Calculated properties

BaMg (No. 123); HSE06 hybrid DFT; calculated band gap E_g: 0.00 eV
(0001)-oriented Ag8Cu surface (No. 148), 20.8 Å film; HISS; calculated band gap E_g: 0.00 eV
Ca2YZn3, (110) film, about 8 Å thick, with Ba for the outermost Ca; HSE06 hybrid DFT; calculated band gap E_g: 0.00 eV
Ti5NbCo6 (Immm); HSE06 hybrid DFT; calculated band gap E_g: 0.00 eV
K4Pd2H6BrCl (Imm2); HSE06 hybrid DFT; calculated band gap E_g: 3.60 eV
ReS4W (No. 59), two-dimensional crystal, 2 layers; rVV10; calculated band gap E_g: 0.00 eV
Se4Ta3Te2 (No. 8); HSE12; calculated band gap E_g: 0.00 eV
Ba3Al2GeSi (Imm2), (010) surface, 12.5 Å film; HISS; calculated band gap E_g: 0.00 eV